Simulation summary

Mn2CoGa [F-43m], Ni_Ga, 1 out of 8 by DFT (PBEsol) (remark: doubtful) -> density of electronic states g(E) within roughly 0.4 eV on either side of the Fermi level 0.678 states/eV per atom, spin polarization around the Fermi energy 45.67 %, total spin moment ms of the cell 13.59 μ_B, maximum local spin moment 2.804 μ_B
TlNbOBr4 [C2], atomically thin sheet, layer count 1 by r2SCAN meta-GGA -> harmonic mean of the directional hole effective masses 0.609 m₀
Cd8Se3Te5 [P3m1], I_Te (site 1 of 5), dopant: I, 6.67% by DFT-LDA -> calculated HOMO-LUMO energy gap ΔEHL 0.000 eV
RhPt5Pd4(101) surface [P4/mmm], film 10.9 angstroms in thickness by N12 -> density of electronic states g(E) within roughly 0.2 eV on either side of the Fermi level 1.973 states/eV per atom
Pa3As4 [I-43d], P substituting for As, 1 in 16 by mBEEF (remark: doubtful: it includes the strain energy of another functional's geometry) -> substitution energy -0.24 eV
Mg6CuZn(100) surface [I4/mmm], film 4.4 angstroms in thickness by r2SCAN meta-GGA -> mean distance to the closest neighbouring atom 2.775 Å, height difference between the highest and lowest nuclei in the film 2.561 Å, minimum atomic pair distance r_min 2.596 Å
HgZn3S4 [P-43m], Cd substituting for Hg, 1 in 4 by HSE06 hybrid DFT -> substitution energy -1.07 eV
Ag2ZnSnSTe3 [Cm], I_Te (site 2 of 2), 1 out of 12 by BEEF-vdW (remark: doubtful: it includes the strain energy of another functional's geometry) -> substitution energy -0.29 eV